First-principles data

formula	space group	system	method	remark	calculated band gap [eV]	lab value
TiPo	P6_3/mmc	(11-20) slab, 5.6 Å thick layer	HSE06	-	0.00	-
Cr2Mn	-	film with its surfaces parallel to the (0001) planes, approx. thickness: 12 Å, orientation: {111} (parent cubic basis)	PBEsol+DMFT	-	0.00	-
SnGe	P6_3/mmc	(0001) slab, 14.1 Å layer with hydrogen surface passivation	r²SCAN+SOC	-	0.00	-
Mo3N2	R-3c	(10-11) surface, 6.2 Å film	HSE06	-	0.00	-
Mg3WN3	Cmcm	(001) surface, 6.6 Å film	HSE06	-	0.00	-
NdH2O2Cl	P2_1/m	(010) slab, 3.8 Å thick layer	HSE06	-	5.66	-
RuCoNi2	R-3m	(11-20) slab, 7.6 Å thick layer	optB86b-vdW	-	0.00	-
NbNiGe	I4/mmm	(001) slab, 19.3 Å thick layer	HSE06	-	0.00	-
RbNaHg2Br6	R-3	(11-20) slab, 7.1 Å thick layer	HSE06	doubtful: the cells may differ in a second way, such as a distortion that only some of them made, so their differences needn't come from the stated change	3.74	-
La9Ga4	I4/m	(110) slab, 8.6 Å thick layer	HSE06	-	0.00	-
NaAg2AsO4	I-42m	(100) slab, 4.9 Å thick layer	PBEsol	-	0.97	-
In2GaAs3	Cmc2_1	-	PBEsol	-	0.00	-
YSc2Ir3	P4/mmm	(110) slab, 9.2 Å thick layer	SOGGA	-	0.00	-
CaZrIr2	P4/mmm	(110) slab, 6.8 Å thick layer	HSE03	-	0.00	-
Ru2CoAg	P3m1	(11-20) slab, 5.4 Å thick layer	PBEsol	doubtful	0.00	-
HfFe4Ge2	P4_2/mnm	(100) slab, 3.5 Å thick layer	HSE12s	-	0.00	-
YNiSiN	-	film with its surfaces parallel to the (100) planes, ca. 7 Å thick, in the ordered crystal's own setting, outermost Ni sites occupied by Co	SG4	-	0.00	-
WSi2C3	Imm2	(010) slab, 19.1 Å thick layer	HISS	-	0.00	-
Mn2CuCoSe4	P-42m	-	rSCAN	-	0.00	-
Ba6Mg2In	Fmmm	(010) surface, 14.9 Å film	r²SCAN+SOC	-	0.00	-
ZnIr2Sn2	P-3m1	(11-20) slab, 8.7 Å thick layer	r2SCAN	-	0.00	-
Hf2Au3	P4/nmm	(100) slab, 3.5 Å thick layer	r²SCAN+SOC	-	0.00	-
InGaP2	Pmc2_1	(110) slab, 10.3 Å thick layer	HSE06	-	2.08	InGaP2 (phase not stated): band gap 1.83 eV (p-type)
SrSiH6	R-3m	-	HSE06	-	2.90	-
Zn4S3Se	Cm	-	N12	-	1.90	-
TaWO4	Cm	nanosheet, layer number N = 1	HSE06+D3(BJ)	-	0.00	-
BeCd2SeTe2	Imm2	(010) slab, 8.5 Å thick layer	HSEsol	-	1.96	-
In8Sn	I4/mmm	(110) surface, 20.4 Å film	PBEsol	-	0.00	-
MnFe2Pt8	C2/m	(001) slab, 11.8 Å thick layer	r²SCAN+rVV10	-	0.00	-
Hf6Si2P	P-62m	-	r²SCAN+SOC	-	0.00	-
SrCa3Zn	Cm	(010) slab, 6.2 Å thick layer	HSE06	-	0.00	-
V3Mo2Cr4	P-3m1	(10-10) slab, 14.4 Å thick layer	HSE06	-	0.00	-